Computed values

DFT-PBEsol gives the band of the Si-H stretch of SiH bonded to three Si (one mode per cell) beside the reacting site before the step SiH3CH3(g) → SiH2CH3* + H* (at two bonded surface atoms (bare Si and bare Si)) on Si(110) covered with hydrogen except at the reacting site (in-plane cell area of 1.3 nm²) (remark: not checked against measurements) an integrated IR absorption intensity per cell, polarised along the surface normal of 6.2 km/mol.
r2SCAN+rVV10 gives the band of the skeletal bend at CH bonded to two C and Rh (mixed with the antisymmetric Rh-C stretch of CH bonded to two C and Rh; Rh-C stretch of CH bonded to two C and Rh; the 3rd highest in wavenumber of 3 such; one mode per cell) at the reacting site before the step C5H5* + H* → CpH (earlier: CpH dissociates at a bond to H) on uncovered (111) face of rhodium (in-plane cell area of 1.0 nm²) (remark: not checked against measurements) an integrated IR absorption intensity per cell, polarised along the surface normal of 0.0 km/mol.
r2SCAN+rVV10 gives the band of the O-H stretch of weakly hydrogen-bonded OH bonded to Si (the higher in wavenumber of 2 such; 2 modes per cell) at the reacting site before the step O-H* + SiMe3(NEt2) → O-SiMe2(NEt2)* + CH4 on α-cristobalite SiO2(101) with 4.9 single silanols per nm² (1.6 nm² cell) (remark: not checked against measurements) an integrated IR absorption intensity per cell, polarised along the surface normal of 8.4 km/mol.
DFT-PBEsol gives the band of the bend of OH bonded to two Ir (2 modes per cell) at the reacting site after the step H2O → OH* + H* (H2O dissociates at a bond to H) on uncovered (111) face of iridium (in-plane cell area of 1.0 nm²) (remark: not checked against measurements; the product may have lower forms) an integrated IR absorption intensity per cell, polarised along the surface normal of 52 km/mol.
DFT-PBEsol gives the band of the scissor of NH2 bonded to Si (mixed with the scissor of NH2 bonded to Hf; the lower in wavenumber of 2 such; one mode per cell) at the reacting site before the step N-HfCl(NH2)2* + NH3 → N-Hf(NH2)3* + HCl (earlier: HfCl4 binds at N-H and loses Cl as HCl, then NH3 replaces the grafted group's Cl with NH2, releasing HCl (twice)) on β-Si3N4(0001) surface terminated with 6.0 NH2 and 6.0 NH per nm² (in-plane cell area of 1.5 nm²) (remark: not checked against measurements; rough, from few k-points) an IR intensity per cell summed over both in-plane directions of 14 km/mol.
rev-vdW-DF2 predicts that the band of the symmetric C-H stretch of CH3 bonded to Si (3 modes per cell) at the reacting site after the step O-H* + SiMe3(NMe2) → O-SiMe3* + HNMe2 on amorphous HfO2 surface with 6.7 OH groups per nm² (in-plane cell area of 1.2 nm²) (remark: not checked against measurements; one small patch, and a learned potential made the glass; the product may have lower forms) has an integrated IR absorption intensity per cell, polarised along the surface normal of 3.3 km/mol.
r2SCAN+rVV10 predicts that the band of the O-H stretch of weakly hydrogen-bonded OH bonded to Ga and W (one mode per cell) at the reacting site after the step O-WF5* + H2O → O-WF4(OH)* + HF (earlier: WF6 binds at O-H and loses F as HF) on amorphous InGaZnO4 surface with 6.9 OH groups per nm² (in-plane cell area of 1.2 nm²) (remark: not checked against measurements; one small patch, and a learned potential made the glass; the product may have lower forms) has an integrated IR absorption intensity per cell, polarised along the surface normal of 56 km/mol.
DFT-PBEsol predicts that the band of the O-H stretch of hydrogen-bonded OH bonded to two Al (one mode per cell) at the reacting site before the step O-H* + O-SiMe2(NMe2)* → (O)2SiMe2* + HNMe2 (earlier: SiMe2(NMe2)2 binds at O-H and loses NMe2 as HNMe2) on hydroxylated α-Al2O3(0001) with a bridging OH density of 15.3 nm⁻² (in-plane cell area of 1.4 nm²) (remark: not checked against measurements; rough, from few k-points) has an IR intensity per cell summed over both in-plane directions of 92 km/mol.
r2SCAN+rVV10 gives the band of the bend of CH bonded to two C and Pt (the 2nd highest in wavenumber of 7 such; one mode per cell) at the reacting site after the step Pt(MeCp)Me3 → Pt(MeCp)Me2* + Me* on Ru(0001) with 0.25 ML of O in hcp hollows, (2×2) (in-plane cell area of 1.0 nm²) (remark: not checked against measurements; the product may have lower forms) an integrated IR absorption intensity per cell, polarised along the surface normal of 0.0 km/mol.